Computed values

[diffusion Monte Carlo on cohesion (with LDA's fixed nodes, against r²SCAN+rVV10)] Ca(H2PO4)2·H2O (space group P-1): diffusion Monte Carlo correction to the cohesive energy = -0.10 eV atom⁻¹
[diffusion Monte Carlo on cohesion (with LDA's fixed nodes, against r²SCAN)] YScO3 (yttrium orthoscandate) (space group Pnma, #62): diffusion Monte Carlo correction to the cohesive energy = 0.07 eV atom⁻¹
[diffusion Monte Carlo on cohesion (with LDA's fixed nodes, against r²SCAN)] CaMg5Te2O12 (space group P1, #1): diffusion Monte Carlo correction to the cohesive energy = -0.21 eV atom⁻¹
[diffusion Monte Carlo on cohesion (with LDA's fixed nodes, against r²SCAN)] K3AlZrBr10 (space group R3m): diffusion Monte Carlo correction to the cohesive energy = 0.08 eV atom⁻¹
[diffusion Monte Carlo on cohesion (with LDA's fixed nodes, against r²SCAN)] Cs3(TeO3)I (space group R3m, #160): diffusion Monte Carlo correction to the cohesive energy = -0.02 eV atom⁻¹
[diffusion Monte Carlo on cohesion (with LDA's fixed nodes, against r²SCAN+rVV10)] cubic dicalcium silicide: diffusion Monte Carlo correction to the cohesive energy = -0.41 eV atom⁻¹
[diffusion Monte Carlo on cohesion (with LDA's fixed nodes, against r²SCAN)] SeOF2 (seleninyl difluoride) (space group Ama2, #40): diffusion Monte Carlo correction to the cohesive energy = -0.06 eV atom⁻¹
[diffusion Monte Carlo on cohesion (with LDA's fixed nodes, against r²SCAN)] orthorhombic perovskite scandium orthoaluminate: diffusion Monte Carlo correction to the cohesive energy = -0.06 eV atom⁻¹